ωB97X-V gives an intermediate in the gas-phase ligand-exchange reaction WHCl4 + BH3 → WH2Cl3 + BH2Cl (doublet, with both the old and the new bonds, off the path) a r_B–Cl (bond formed during the reaction) of 1.94 Å and a bond order (Mayer) of the B–Cl bond formed on going from reactants to products of 0.73.